the reaction Rh(C2H4)2(Cp)* → Rh(cyclo[CCHCHCHCH])(C2H4)2* + H* on Al/Rh-terminated RhAl(110) was studied in rev-vdW-DF2 (remark: this method missed its lab check), where its activation energy from the adsorbed reactant equals 0.49 eV and its ETS − E(gas-phase reactant) equals -0.29 eV.